## hafnium niobium carbide HfNb4C5 in R-3m, #166
PET-OMat-S (machine-learned potential) results
C44: 188.0 GPa